{"compound": "Sc2TiN3", "space_group": "P-3m1", "system": "double counting: fixed, bands: r2scan, kelvin: 600, wavelength: 633", "method": "r²SCAN+DMFT at 600 K with no U on the anions and a fixed double counting", "PM-phase bandgap E_g in the DMFT calculation of optical spectra [eV]": 0.0, "DMFT reflectance at 633 nm [%]": 21, "optical absorption coefficient α at λ = 633 nm (DMFT) [per μm]": 21.1, "DMFT optical conductivity integrated up to 0.5 eV, normalized to the band-structure value [%]": 91, "DMFT-calculated solar-weighted absorptance of the optically smooth metal [%]": 58, "visible light transmittance of a 10 nm metal film (DMFT) [%]": 66}
{"compound": "NbVO4", "space_group": "P2/c", "method": "r²SCANh", "average volume per atom [Å3/atom]": 10.8}
{"compound": "Fe3Rh", "space_group": "Fm-3m", "method": "r²SCAN", "ΔH_f [eV/atom]": -0.14}
{"compound": "Cu2HgSiTe2Se2", "space_group": "C2", "method": "r²SCAN+rVV10 with independent particles and HSE06's gap, at long wavelengths", "IPA birefringence Δn(0) in the static limit": 0.032, "independent-particle refractive index in the long-wavelength limit": 3.25}
{"compound": "Pt3Te2", "space_group": "C2/m", "method": "r²SCAN+D4", "average volume per atom [Å3/atom]": 21.9}
{"compound": "BaCaMgWN4", "space_group": "P2_1/c", "method": "r²SCAN", "ΔH_f [eV/atom]": -1.14}
{"compound": "GdFeNi2", "space_group": "Cm", "method": "r²SCAN", "total magnetic moment per atom [μB per atom]": 1.06}
{"compound": "InGeSe3", "space_group": "R-3", "method": "HSE06", "computed band gap E_g [eV]": 1.41}
{"compound": "HgNbS2", "space_group": "P6_3/mmc", "method": "r²SCAN, from the Fermi surface", "⟨ω_p⟩ (r2SCAN) [eV]": 3.13}
{"compound": "Ta2CN", "space_group": "P-6m2", "method": "G0W0@r²SCAN", "G0W0 electron lifetime at 2 eV [fs]": 7.8, "G0W0 electron inelastic scattering length at 2 eV [nm]": 4.5, "G0W0 electron inelastic scattering length at 5 eV [nm]": 1.5, "τ_h at 2 eV (G₀W₀) [fs]": 5.1, "hole IMFP at 2 eV (G0W0) [nm]": 1.3}
{"compound": "Mg2CdAs2", "space_group": "I4_1/acd", "method": "r²SCAN", "r2SCAN-BTE κ_l ∥ a at 300 K [W/(m K)]": 1.45, "κ_L along b at 300 K (r2SCAN, phonon BTE) [W/(m K)]": 1.45, "c-axis lattice thermal conductivity at 300 K from the Boltzmann transport equation with r2SCAN [W/(m K)]": 1.24, "κ-weighted median phonon MFP (r2SCAN, BTE, 300 K) [nm]": 111.7, "direction-averaged phonon thermal conductivity of the isotopically pure crystal at 300 K from the Boltzmann transport equation with r2SCAN [W/(m K)]": 1.39, "4-phonon to total scattering rate ratio for heat-carrying modes (phonon BTE, r2SCAN, 300 K) [%]": 9.9}
{"compound": "Sc2MoTc3 (10-11)", "space_group": "P6_3/mmc", "method": "r²SCAN", "work function [eV]": 3.37}
{"compound": "LiTiO2", "space_group": "P-4m2", "method": "r²SCAN", "average volume per atom [Å3/atom]": 9.0}
{"compound": "CaSiTeO6", "space_group": "P-31c", "method": "r²SCAN", "calculated density [g/cm^3]": 4.55, "signed distance to the hull of all other phases (positive above) [meV per atom]": 8, "energy of cohesion [eV/atom]": 5.20}
{"compound": "AgCdSbSe4 (100)", "space_group": "I-4", "method": "r²SCAN+rVV10", "ionisation energy [eV]": 5.50}
{"compound": "MgGa2GeN4", "space_group": "Cmc2_1", "method": "r²SCAN+rVV10", "signed distance to the hull of all other phases (positive above) [meV per atom]": 25}
{"compound": "Cs2InSe2I (110)", "space_group": "I-4m2", "method": "r²SCAN+rVV10", "surface energy [J/m²]": 0.29}
{"compound": "CaGa2O4", "space_group": "Fd-3m", "system": "carriers: electrons", "method": "full matrix elements in PBEsol, on HSE06's bands", "electron mobility calculated with full electron–phonon matrix elements [cm²/Vs]": 240}
{"compound": "NaCaMgAlS4", "space_group": "Pc", "method": "DD-r²SCANH", "computed band gap E_g [eV]": 5.62}
{"compound": "HgSc2Se4", "space_group": "Fd-3m", "method": "r²SCAN", "total magnetic moment per atom [μB per atom]": 0.00}
{"compound": "Zr2BeAl3", "space_group": "P6_3/mmc", "method": "r²SCAN with the coupling to phonons", "electronic specific heat coefficient γ calculated with r2SCAN [mJ/(mol K²)]": 7.58}
{"compound": "Dy6MgSc2HfSe11S3", "space_group": "P2/m", "method": "r²SCAN+rVV10", "plasma frequency ratio (largest/intermediate)": 7.5}
{"compound": "Ba2Pt2Au", "space_group": "Cmce", "method": "r²SCAN", "calculated density [g/cm^3]": 10.92, "energy of cohesion [eV/atom]": 4.58, "electronic DOS g(E_F) [per eV per atom]": 0.531}
{"compound": "Rh8ZnGeSi2", "space_group": "Pm", "system": "(010) surface", "method": "r²SCAN", "surface energy [J/m²]": 2.04}